First-principles data

ωB97M-V//ωB97X-D3(BJ) gives the gas-phase dissociation MnCp(CO)2(CNMe)⁺ → MnCp(CO)2 + CNMe⁺ (CNMe: methyl isocyanide) (remark: not checked against measurements; the double hybrid and the other functionals disagree; a ground state's spin is unsure) a dissociation energy at 0 K of 6.86 eV.